First-principles data

1. alpha-quartz SiO2 [P3_221, trigonal], vacancy–F defect pair (V_O–F_O), N↑ − N↓ equivalent to 0 μB at q = +3 and 1 μB at q = +2, higher-lying local minimum at q = +2: HSE06 hybrid DFT (remark: one charge is never the lowest (negative U); the pair isn't bound at some charges; an unsure charge correction; one vibration describes it poorly; such values missed their lab check) S_HR in charge state +3, from the geometry of charge state +2 62, effective phonon frequency ħΩ for charge state +3 in the +3/+2 configuration coordinate diagram 33 meV, effective phonon frequency ħΩ for charge state +2 in the +3/+2 configuration coordinate diagram 20 meV, emission FWHM at 0 K for hole capture in charge state +2 0.51 eV
2. cubic GaAs, vacancy–Be defect pair (V_As–Be_Ga), N↑ − N↓ equivalent to 0 μB at q = 0 and 1 μB at q = -1, higher-lying local minimum at q = 0: r2SCAN meta-GGA (remark: one charge is never the lowest (negative U); one vibration describes it poorly; such values missed their lab check) S_HR in charge state 0, from the geometry of charge state -1 30, effective phonon frequency ħΩ for charge state 0 in the 0/-1 configuration coordinate diagram 11 meV, S_HR in charge state -1, from the geometry of charge state 0 38, effective phonon frequency ħΩ for charge state -1 in the 0/-1 configuration coordinate diagram 12 meV, emission FWHM at 0 K for hole capture in charge state -1 0.12 eV